{"compound": "BeB2C4", "space_group": "Cm", "method": "r2SCAN", "crystal density [g/cc]": 2.30, "energy relative to competing phases [meV atom⁻¹]": 106, "E_coh per atom [eV per atom]": 6.67}